First-principles data

At the MACE-MPA-0 (machine-learned potential) level, the neutral point defect H_i in Ca2La3Sn3 (space group P6_3/mcm, No. 193) (32-atom host supercell, chemical potentials taken from the elemental phases) shows a defect formation energy of -0.81 eV.

At the optB88-vdW level, a (010) slab of IrPdSi2 (space group P2_1/m, No. 11) (10.5 Å thick) (remark: doubtful: it includes the strain energy of another functional's geometry) shows a surface energy of 2.07 J/m2.

At the PET-OMat-S (machine-learned potential) level, As substituting for Te (site 2 of 3) in 1T'-TaTe2 (space group C2/m) (1 in 18) (remark: doubtful: it includes the strain energy of another functional's geometry) shows a substitution energy of 0.64 eV.

According to r²SCAN, the neutral point defect V_Ti (site 1 of 4) in ordered TiPtGe0.75Si0.25 (space group Cm, No. 8) (36 atoms/cell) has a mean outward shift of the defect site's first shell of neighbours of -0.007 Å and a largest shift of a host atom of 0.097 Å.

At the PET-MAD-S 1.6+D3(BJ) (machine-learned potential) level, CaFAt (space group P4/nmm, No. 129) shows a bulk modulus of 21 GPa.

At the DD-r2SCANH level, the point defect C_N (site 1 of 2) in Al4N3P (space group Cmc2_1, No. 36) (on 1 of 18 sublattice sites) shows a theoretical gap between filled and empty levels of 1.615 eV, a net spin moment of the cell of 1 μB and a largest spin moment on one atom of 0.404 μB.

At the PET-MAD-S 1.6 (machine-learned potential) level, Mg3Sc4Hf (space group P4/mmm) shows a bulk modulus of 52 GPa.

According to r²SCAN, CdZn2Se2Te (space group P3m1) has a mean electron mass of 0.11 m_e.